When substitutional Ni (Ni_Ti) in the off-centre configuration in TiSi2 [Cmcm] is calculated with LAK + defect scattering theory (remark: not checked against measurements), the Tr(Δρ0)/(3c) (c → 0) is 103 μΩ cm per at.%.

We ran r2SCAN + defect scattering theory on the Zn(W) defect in W [Im-3m] (remark: spin-orbit coupling would change it) and found that its residual resistivity increase per at.% of defects, dilute limit is 8.59 μΩ cm per at.%.

When the Hf(i) defect in HfSi2 [Cmcm] is calculated with PBEsol + defect scattering theory (remark: not checked against measurements; less reliable, as a host atom has left its site; another form may be the real one), the Tr(Δρ0)/(3c) (c → 0) is 69.4 μΩ cm per at.%.

When the C(i) defect in Ta2Si [I4/mcm] is calculated with LAK + defect scattering theory (remark: not checked against measurements; spin-orbit coupling would change it), the Tr(Δρ0)/(3c) (c → 0) is 32.4 μΩ cm per at.%.